Simulation summary

Crystal; Symmetry; System; Theory; Remark; VBM depth below vacuum [eV]; observed
Al1 B1 In1 Sb3; Cm, monoclinic; (010) surface, thickness t = 4.2 Å; DFT-PBEsol; -; 4.91; -
Mg1 Te3 Zn2; Cmc2_1, orthorhombic; (010) surface, thickness t = 11.4 Å; DFT-r2SCAN; -; 5.51; -
rh-In2O3; -; (11-20) surface, thickness t = 5.5 Å; r²SCAN+rVV10; -; 6.75; In2O3 (Ia-3): ionisation energy 8.15 eV
Al1 Ga1 In2 Se6; C2/c, monoclinic; (010) surface, thickness t = 8.2 Å; DFT-PBEsol; -; 5.68; -
Ba1 Mg1 S2; Pnma, orthorhombic; (001) surface, thickness t = 13.8 Å; HISS; doubtful: the cell's symmetry or starting geometry may have kept it from a lower structure; 6.65; -
SnGeS2Se2; Cm; sheet, 2 layers; PBEsol+D3(BJ); doubtful; 5.68; -
vacancy-ordered double perovskite Rb2HfCl6; Fm-3m, cubic; (111) surface, thickness t = 17.5 Å; r²SCAN+rVV10; -; 7.18; -
16H polytype of CdI2; P6_3mc, hexagonal; two-dimensional (2D) nanosheet, layer number N = 1; rVV10; -; 6.41; -
F6 Fr2 In1 Na1; Fm-3m, cubic; (110) surface, thickness t = 9.5 Å; DFT-HSE06; -; 8.90; -
Cd3Zn2SeTe4; R3m; (11-20) surface, 6.6 Å film; DFT-r2SCAN; -; 5.56; -
BaSiF6; Fm-3m; (110) surface, 15.1 Å film; DFT-HSE06; -; 8.90; -
Cd2 Hg1 Te3; -; (010)-oriented slab, slab thickness ca. 14 Å, Miller indices {110} referred to the underlying cubic lattice; TASK; -; 5.23; -
Ge1 O6 Pd2; -; two-dimensional (2D) nanosheet; DFT-HSE06; -; 9.31; -
B7 N4 P3; Cm, monoclinic; two-dimensional (2D) nanosheet, 2L; HSE06+D3; doubtful; 4.85; -
Li2EuGeS4; I-42m; (100) surface, 16.2 Å film; DFT-PBEsol; -; 4.46; -
Ga4 S2 Se1 Te1; -; neutral S on the Se site in a sheet, 32-atom supercell; DFT-HSE06; doubtful; 6.07; -